First-principles data

| formula | symmetry | theory | plasma energy [eV] | Fermi velocity vF (rms) [×10⁵ m/s] | figure of merit ρ0λ [×10⁻¹⁶ Ω m²] | smallest principal plasma frequency [eV] | maximum plasma frequency [eV] | product of bulk resistivity and mean free path (ρ0λ) along the optimal axis [×10⁻¹⁶ Ω m²] |
|---|---|---|---|---|---|---|---|---|
| Al2Zn3 | R-3m, rhombohedral | r2SCAN | 9.49 | 14.0 | 7.98 | 8.93 | 9.76 | 7.48 |